DFT results

crystal; functional; activation energy (Ea) relative to the adsorbed reactant state [eV]
Ru(PF2)(PF3)* fragmentation step giving Ru(PF3)* + PF2* on an Ru(0001) slab; RPBE//rev-vdW-DF2; 0.66
*C2H5 → *CH3CH + *H over Rh(111); RPBE//rev-vdW-DF2; 0.45
*MoO(OH)I2 → *MoO2I2 + *H over Mo(110); RPBE//rev-vdW-DF2; 0.55
elementary step *PF → *F + *P on the Si-terminated tetragonal MoSi2(112) surface; RPBE//rev-vdW-DF2; 0.44